Simulation summary

## tetragonal Pd2Pt6Ga (space group P4_2/mnm)
DFT (r2SCAN) results
size of the Ga NMR quadrupolar coupling CQ: 2.22 MHz
highest-frequency Ga NQR line: 1.14 MHz

## orthorhombic RbCuO2 (space group Cmcm)
DFT (r2SCAN) results
size of the Cu NMR quadrupolar coupling CQ: 55.6 MHz
highest-frequency Cu NQR line: 28.0 MHz
main component Vzz of the EFG tensor at O: -11.0 ×10²¹ V/m²
EFG asymmetry (O): 0.11
size of the O NMR quadrupolar coupling CQ: 6.84 MHz
highest-frequency O NQR line: 2.05 MHz